the reaction O2* → 2 O* on Ru(0001) precovered with 1.9 (Cp) per nm², 1.59 nm² cell / r²SCAN+rVV10//rev-vdW-DF2 (remark: not checked against measurements; an adsorbed state may be short-lived) / reaction energy relative to isolated adsorbed species, without coadsorbate interactions -3.89 eV
reaction Mo(N(CH3)2)2* → Mo(CH3NCH2)(N(CH3)2)* + H* on Mo(321) / r²SCAN+rVV10//rev-vdW-DF2 (remark: this method puts whole depositions too far uphill) / reaction energy relative to isolated adsorbed species, without coadsorbate interactions -1.00 eV
model SiOCH: methylated a-SiO₂, 2.8 Si-CH₃ nm⁻², 1.4 OH nm⁻², reaction OH* + benzotriazole → C6H4N3* + H2O, 1.45 nm² cell / r²SCAN+rVV10 (remark: not checked against measurements; one patch of a glass that a learned potential made; the slab may have a lower form) / energy change of reaction from isolated reactants to adsorbed products 0.02 eV / reaction energy from the separated reactants to the separated products 0.33 eV / E_des of the gaseous product 0.31 eV